Calculated properties

Compound & Theory & Segregation energy from the bulk [eV] & Shift of the electron barrier [eV] \\
\hline
Ga for Si in plane 3 (site 1, with 4 Si as neighbours) at a contact of amorphous Zr0.50Si0.50 on Si, sample 3 & HSE06 (unrelaxed) & -0.731 & 0.669 \\